Calculated properties

r²SCAN+U predicts that FePO4 (Cc) has a density of 2.90 g/cm³ and an energy above competing phases of 28 meV/atom. In experiments on FePO4 (α, trigonal, P3121), the density is 3.02 g/cm³.
r²SCAN predicts that CaO6 (I41/amd) has a density of 2.06 g/cm³, an energy above competing phases of 206 meV/atom and a cohesive energy of 3.47 eV/atom.
r²SCAN gives SrZnGe (P-6m2) a density of 5.08 g/cm³, a cohesive energy of 2.99 eV/atom and a states at Fermi level of 0.279 per eV per atom.
r²SCAN predicts that manganese orthogermanate (Pnma) has a density of 4.84 g/cm³, an energy above competing phases of 15 meV/atom and a cohesive energy of 5.00 eV/atom. Measurements on Mn2GeO4 (Pnma) find a density of 4.79 g/cm³ (α, olivine type, X-ray density).
GGA-PBE gives strontium metatantalate (C2/c) (no spin) a density of 7.39 g/cm³ and a cohesive energy of 7.07 eV/atom.
GGA-PBE predicts that CsW2ReSe3 (P21/m) has a density of 8.11 g/cm³, a cohesive energy of 5.20 eV/atom and a states at Fermi level of 0.70 per eV per atom.
GGA-PBE predicts that Sc3IrAl3Si2 (P-62m) has a density of 4.97 g/cm³, an energy above competing phases of -64 meV/atom, a cohesive energy of 5.21 eV/atom and a states at Fermi level of 0.30 per eV per atom.
r²SCAN predicts that Ti3VC4 (Pm-3m) has a density of 5.14 g/cm³, an energy above competing phases of 26 meV/atom, a cohesive energy of 7.01 eV/atom and a states at Fermi level of 0.29 per eV per atom.
GGA-PBEsol gives Hf3Ta2Ir3 (P63/mcm) a density of 17.20 g/cm³ and a states at Fermi level of 0.86 per eV per atom.
r²SCAN gives Ba2SrY4O9 (R3) a density of 5.37 g/cm³, an energy above competing phases of 24 meV/atom and a cohesive energy of 6.48 eV/atom.
r²SCAN predicts that LiCoGa2 (Fm-3m) has a density of 6.96 g/cm³, a cohesive energy of 3.22 eV/atom and a states at Fermi level of 0.492 per eV per atom.
r²SCAN predicts that Lu2TiO5 (C2/m) has a density of 8.08 g/cm³, an energy above competing phases of 24 meV/atom and a cohesive energy of 7.12 eV/atom.
r²SCAN predicts that CsCl-type HfRu has a density of 13.77 g/cm³, a cohesive energy of 7.19 eV/atom and a states at Fermi level of 0.17 per eV per atom.
r²SCAN+U gives Fe(OH)2F (Cc) a density of 3.59 g/cm³ and an energy above competing phases of -5 meV/atom.
r²SCAN predicts that KCl7 (P21/m) has a density of 1.97 g/cm³ and a cohesive energy of 1.87 eV/atom.
rev-vdW-DF2 gives Si3I6Cl2 (C2) a density of 3.73 g/cm³.
r²SCAN predicts that ScBe4C2N (P-3m1) has a density of 2.95 g/cm³, a cohesive energy of 5.31 eV/atom and a states at Fermi level of 0.08 per eV per atom.
GGA-PBE predicts that Cs2SiTe3 (C2/m) has a density of 3.89 g/cm³ and a cohesive energy of 2.92 eV/atom.
GGA-PBE gives KBa2CuO3 (P4/mmm) a density of 4.85 g/cm³, an energy above competing phases of 1 meV/atom and a cohesive energy of 4.37 eV/atom.
r²SCAN predicts that Fe8Ge (R-3) has a density of 8.08 g/cm³, an energy above competing phases of -3 meV/atom, a cohesive energy of 4.63 eV/atom and a states at Fermi level of 0.43 per eV per atom.
r²SCAN predicts that CsLaIrO6 (P312) has a density of 4.96 g/cm³ and a cohesive energy of 4.75 eV/atom.
r²SCAN predicts that U7Si2As (Aea2) has a density of 14.10 g/cm³, an energy above competing phases of 109 meV/atom, a cohesive energy of 5.38 eV/atom and a states at Fermi level of 1.17 per eV per atom.
r²SCAN gives orthorhombic zinc tin nitride (Pna21) a density of 6.53 g/cm³, an energy above competing phases of -69 meV/atom and a cohesive energy of 3.64 eV/atom.
r²SCAN+U predicts that MnMo2O7 (R-3m) has a density of 2.71 g/cm³.